[PBE0-D3(BJ)] gaseous NiO: electric dipole moment = 4.80 D, HOMO energy level = -6.86 eV, calculated HOMO-LUMO gap (E_LUMO − E_HOMO) = 3.76 eV, zero-point vibrational energy (ZPVE) = 5.5 kJ/mol, standard entropy S° at 298 K = 230 J/(mol K)
[PBE0-D3(BJ)] gaseous Rh(Me-amd)3, Me-amd: N,N'-dimethylacetamidinato: dipole moment = 0.24 D, HOMO energy level = -4.59 eV, calculated frontier orbital energy gap = 4.32 eV, zero-point vibrational energy (ZPVE) = 1033.8 kJ/mol, standard entropy S° at 298 K = 742 J/(mol K), harmonic wavenumber of the strongest infrared band = 1637 1/cm
[scalar-relativistic r2SCAN] isolated neutral Ru–Ba atom pair, lowest state identified, negative values mean the barium end is negative: dipole at 0.8 Å internuclear separation = 3.88 D, dipole at 0.9 Å internuclear separation = -2.43 D, dipole at 1 Å internuclear separation = 1.80 D, dipole at 1.1 Å internuclear separation = 0.82 D, dipole at 1.2 Å internuclear separation = 0.08 D, dipole at 1.3 Å internuclear separation = -0.01 D
[scalar-relativistic r2SCAN] isolated neutral Ar–Ag atom pair, lowest state identified, negative values mean the silver end is negative: dipole at 0.6 Å internuclear separation = -1.97 D, dipole at 0.7 Å internuclear separation = -0.93 D, dipole at 0.8 Å internuclear separation = -0.09 D, dipole at 0.9 Å internuclear separation = -0.14 D, dipole at 1 Å internuclear separation = -0.32 D, dipole at 1.1 Å internuclear separation = -0.63 D
[scalar-relativistic r2SCAN] isolated neutral Ca–Mo atom pair, lowest state identified, negative values mean the molybdenum end is negative: dipole at 1.2 Å internuclear separation = 0.66 D, dipole at 1.3 Å internuclear separation = 0.04 D, dipole at 1.4 Å internuclear separation = -0.67 D, dipole at 1.5 Å internuclear separation = -1.36 D, dipole at 1.6 Å internuclear separation = -2.00 D, dipole at 1.8 Å internuclear separation = -3.09 D
[ωB97M-V without VV10//ωB97X-D3(BJ)] gaseous WO2(NH2)2, name: diamidodioxotungsten: dipole moment = 4.31 D
[scalar-relativistic r2SCAN] isolated neutral Fe–In atom pair, lowest state identified, negative values mean the indium end is negative: dipole at 0.7 Å internuclear separation = 1.48 D, dipole at 0.8 Å internuclear separation = 1.99 D, dipole at 0.9 Å internuclear separation = 1.73 D, dipole at 1 Å internuclear separation = -0.29 D, dipole at 1.1 Å internuclear separation = -0.76 D, dipole at 1.2 Å internuclear separation = -1.69 D
[PBE0-D3(BJ)] gaseous CH3C(CH3)NH: electric dipole moment = 2.50 D, HOMO energy level = -7.42 eV, calculated HOMO-LUMO gap (E_LUMO − E_HOMO) = 7.16 eV, zero-point vibrational energy (ZPVE) = 254.2 kJ/mol, standard entropy S° at 298 K = 296 J/(mol K)
[ωB97X-D3(BJ)] gaseous SiHCl2CH3: dipole moment = 2.09 D
[ωB97M-V without VV10//ωB97X-D3(BJ)] gaseous HfFCl, name: chlorofluorohafnium: dipole moment = 0.96 D
[scalar-relativistic r2SCAN] isolated neutral H–Xe atom pair, lowest state identified, negative values mean the xenon end is negative: dipole at 1.2 Å internuclear separation = -0.72 D, dipole at 1.3 Å internuclear separation = -0.27 D, dipole at 1.4 Å internuclear separation = 0.19 D, dipole at 1.5 Å internuclear separation = 0.56 D, dipole at 1.6 Å internuclear separation = 0.81 D, dipole at 1.8 Å internuclear separation = 1.02 D
[PBE0-D3(BJ)] gaseous AlEt: dipole moment = 0.82 D, HOMO energy level = -5.45 eV, calculated frontier orbital energy gap = 3.98 eV, zero-point vibrational energy (ZPVE) = 164.8 kJ/mol, standard entropy S° at 298 K = 289 J/(mol K), harmonic wavenumber of the strongest infrared band = 3087 1/cm
[PBE0-D3(BJ)] gaseous Hf(MeCp)(OEt)3: dipole moment = 1.20 D, HOMO energy level = -6.65 eV, calculated frontier orbital energy gap = 6.44 eV, zero-point vibrational energy (ZPVE) = 844.5 kJ/mol, standard entropy S° at 298 K = 646 J/(mol K), harmonic wavenumber of the strongest infrared band = 1205 1/cm
[ωB97X-D3(BJ)] gaseous AlI3: dipole moment = 0.01 D
[ωB97M-V without VV10//ωB97X-D3(BJ)] gaseous TeMe(SMe), name: (methanethiolato)(methyl)tellurium: dipole moment = 1.79 D
[PBE0-D3(BJ)] gaseous IrCp(CO)(NH3): dipole moment = 4.96 D, HOMO energy level = -4.62 eV, calculated frontier orbital energy gap = 3.67 eV, zero-point vibrational energy (ZPVE) = 346.9 kJ/mol, standard entropy S° at 298 K = 413 J/(mol K), harmonic wavenumber of the strongest infrared band = 2019 1/cm